First-principles data

akimotoite (MgSiO3) (R-3) by BLYP -> calculated width of the largest electronic gap close to EF 6.437 eV, calculated HOMO-LUMO gap 6.437 eV [lab value: MgSiO3 (enstatite, Pbca): band gap 8.8 eV (300 K, normal-incidence specular reflectance)]
tetragonal La2Pt4Ga3Al (P-4m2), neutral Pt-on-Ga antisite defect (4-fold site), relative to the pure elements, supercell of 30 atoms by PBEsol -> energy of formation 0.60 eV
SiP, neutral P monovacancy in a sheet, phosphorus-rich, 64 atoms/cell by r²SCAN+D3(BJ) (remark: doubtful) -> energy of formation 3.10 eV
K2NiBr5 (P4/mmm), Se substituting for Br (5-fold site), 1 in 20 by r2SCAN (remark: doubtful: the cells may differ in a second way, such as a distortion that only some of them made, so their differences needn't come from the stated change) -> DOS near EF (about ±0.4 eV) 0.220 states/eV per atom, DOS spin polarization near EF -34.00 %, net spin magnetization integrated over the cell 0.500 Bohr magnetons, highest spin moment of any atom 1.332 Bohr magnetons
monoclinic Mo4S3Se2Te3 (Pm), neutral S-on-Te antisite defect (site 3 of 3), relative to the pure elements, supercell of 24 atoms by rVV10 -> energy of formation -1.07 eV
tetragonal Y5Bi4S(001) slab (I4/m), t_film = 12.3 Å by HSE03 (remark: doubtful: it includes the strain energy of another functional's geometry) -> specific surface energy 0.44 J m⁻²
orthorhombic In3GaP3As (Amm2), Zn-for-Ga substitution, substituted fraction x = 1/4 by PET-OMat-S+D3(BJ) (machine-learned potential) -> substitution energy 0.59 eV
orthorhombic TaIr2(010) slab (Cmmm), t_film = 12.0 Å by PBEsol -> specific surface energy 3.35 J m⁻²